Formula, Symmetry, System, Functional, Remark, Result
Al3Cu2NiY3, P-62m, "(10-10) surface plane, 12.0 Å film", HSEsol, doubtful: it includes the strain energy of another functional's geometry, γ_surf 1.5 J m-2
N2PtY2, I4/mmm, "neutral platinum self-interstitial, 25-atom cell", HSE06 hybrid DFT, -, DOS within ~0.4 eV of E_F 0.044 states/eV per atom